Simulation summary

r2SCAN gives Pb3Fe2F10 (space group Immm) a largest atom-resolved magnetic moment of 3.51 μ_B, a saturation magnetization of 0.00 T and a lowest energy among non-FM spin configurations, referenced to FM of -2 meV per magnetic atom.
r2SCAN gives Nb5Co9Ga3Ge2 (space group P-4) a formation energy of -0.31 eV atom⁻¹.
r2SCAN predicts that BaSO4 (space group F-43m) has a net magnetic moment μ of 0.00 Bohr magnetons per atom.
PBE0 predicts that monoclinic yttrium oxyhydroxide has a V/N of 11.0 A^3/atom.
r2SCAN+D4 predicts that Au3SeBr (space group R3m) has a crystal density of 9.28 g/cm³.
r2SCAN+rVV10 gives zinc aluminum telluride (space group I-42m) a crystal density of 4.81 g/cm³, a decomposition energy ΔE_d (compound minus competing phases) of 100 meV/atom and a cohesive energy of 3.19 eV atom⁻¹. Measurements on ZnAl2Te4 (phase not stated) find a density of 4.95 g/cm³ (structure assignment uncertain).
r2SCAN+U gives PbNiCo3O8 (space group C2/m) a crystal density of 6.36 g/cm³ and a decomposition energy ΔE_d (compound minus competing phases) of 78 meV/atom.
r2SCAN+rVV10 predicts that Rb2La2ZnS5 (space group P3m1) has a net magnetic moment μ of 0.00 Bohr magnetons per atom.
r2SCAN gives Cs2CdIBr3 (space group Cc) a formation energy of -1.57 eV atom⁻¹.
HSEsol gives Zn3Al2Te6 (space group P31m) a net magnetic moment μ of 0.00 Bohr magnetons per atom.
HSEsol gives Li5Te2Cl (space group Imm2) a calculated electronic band gap of 3.38 eV.
r2SCAN gives K5Nb(CN)8 (space group I-4) a crystal density of 2.15 g/cm³, a decomposition energy ΔE_d (compound minus competing phases) of 141 meV/atom and a cohesive energy of 5.33 eV atom⁻¹.